First-principles data

[DFT-PBEsol] Ir3Co in Pmmm, ruthenium dopant on a cobalt site, 12.5% Ru: density of states within about 0.4 eV of the Fermi level = 1.112 states/eV per atom, spin polarisation near the Fermi level = -4.13 %, net spin moment of the cell = 8.113 μB, largest spin moment on one atom = 1.186 μB
[DFT-HSE06] Ni8Sn2Sb in Immm, neutral nickel monovacancy (10-fold site), 33-atom cell: density of states within about 0.4 eV of the Fermi level = 0.451 states/eV per atom
[DFT-PBEsol] Sc2AgGa in P4/mmm, neutral silver antisite on the scandium site, 32-atom cell: density of states within about 0.4 eV of the Fermi level = 0.739 states/eV per atom
[DFT-PBEsol] RuCo2CuAl4 in C2/m, Mn substituting for Co, 1 in 8: density of states within about 0.4 eV of the Fermi level = 0.483 states/eV per atom
[DFT (LDA)] 6R-TaSe2 in R3m, cadmium dopant on a tantalum site (site 1 of 2), 1 in 8 (remark: doubtful: the cells may differ in a second way, such as a distortion that only some of them made, so their differences needn't come from the stated change): density of states within about 0.4 eV of the Fermi level = 0.497 states/eV per atom
[r2SCAN+SOC] LaZn5Ga7 in C2 (remark: doubtful): density of states within about 0.4 eV of the Fermi level = 0.336 states/eV per atom
[DFT-PBEsol] ordered Mg3In0.5Al0.5 in P4/mmm, neutral magnesium monovacancy (next to 4 Al and 8 Mg), 32-atom cell: density of states within about 0.4 eV of the Fermi level = 0.429 states/eV per atom
[DFT-HSE06] Pd5Zn in P-62m, neutral zinc monovacancy, 36-atom cell: density of states within about 0.4 eV of the Fermi level = 1.012 states/eV per atom
[BLYP] Mg2IrCu3 in R-3m, neutral Ir-on-Mg antisite, 24-atom cell: density of states within about 0.4 eV of the Fermi level = 0.465 states/eV per atom
[DFT-r2SCAN] MnHgSe2 in P63/mmc: density of states within about 0.4 eV of the Fermi level = 0.215 states/eV per atom, spin polarisation near the Fermi level = 64.07 %, largest spin moment on one atom = 3.386 μB
[optB86b-vdW] SrCaRh2Ge2 in P4mm: density of states within about 0.4 eV of the Fermi level = 0.597 states/eV per atom
[DFT (LDA)] ordered Ba0.5Ca0.5N2 in C2: density of states within about 0.4 eV of the Fermi level = 0.470 states/eV per atom
[r2SCAN+rVV10] Cu2SnTe3 in Cm: density of states within about 0.4 eV of the Fermi level = 0.170 states/eV per atom
[HSE12s] ZrTa4C5 in I4/mmm: density of states within about 0.4 eV of the Fermi level = 0.246 states/eV per atom
[DFT-r2SCAN] GdCu5 in F-43m: density of states within about 0.4 eV of the Fermi level = 0.453 states/eV per atom, spin polarisation near the Fermi level = -7.48 %, largest spin moment on one atom = 6.851 μB
[DFT-HSE06] Ti2SiN in P63/mmc, neutral N-on-Si antisite, 32-atom cell: density of states within about 0.4 eV of the Fermi level = 0.330 states/eV per atom
[DFT-HSE06] Y3GaSi3 in Imm2: density of states within about 0.4 eV of the Fermi level = 0.351 states/eV per atom
[DFT-r2SCAN] AuAl in Pnma: density of states within about 0.4 eV of the Fermi level = 0.236 states/eV per atom
[DFT-r2SCAN] Mg3ZrIr4 in P4/mmm, neutral Zr vacancy, 32-atom cell: density of states within about 0.4 eV of the Fermi level = 0.496 states/eV per atom
[mBEEF] TiTaC2 in P4mm, hafnium dopant on a tantalum site (site 3 of 3), 1 in 12: density of states within about 0.4 eV of the Fermi level = 0.268 states/eV per atom
[DFT-r2SCAN] V2MoFe in P4/mmm, cobalt dopant on an iron site, 1 in 8 (remark: doubtful: the cells may be in different spin or electronic states, so their differences needn't come from the stated change): density of states within about 0.4 eV of the Fermi level = 0.671 states/eV per atom, spin polarisation near the Fermi level = 12.98 %, net spin moment of the cell = 5.553 μB, largest spin moment on one atom = 2.413 μB
[DFT-PBEsol] Sc5Si3 in P6_3/mcm, neutral scandium monovacancy (8-fold site), 32-atom cell: density of states within about 0.4 eV of the Fermi level = 0.675 states/eV per atom
[WC] SrPd4In6 in I-42m: density of states within about 0.4 eV of the Fermi level = 0.451 states/eV per atom
[r2SCAN+rVV10] Ni3N in P6322, Co substituting for Ni, 1 in 18: density of states within about 0.4 eV of the Fermi level = 0.715 states/eV per atom